Calculated properties

We ran PBEsol on randomly distributed As_Cu substitutional defects in Cu (Fm-3m, No. 225) (N_defects/N_sites = 2.9/100) and found that its theoretical density is 9.27 g cm⁻³ and its volume dilatation referred to a perfect lattice of as many sites (uncertain by no less than 0.5 percentage points) is 1.6 %.